{"compound": "tetragonal intermetallic MnFeAl2", "space_group": "I4/mmm, tetragonal", "system": "(1 1 1)-oriented surface", "method": "r2SCAN", "work function φ [eV]": 4.31}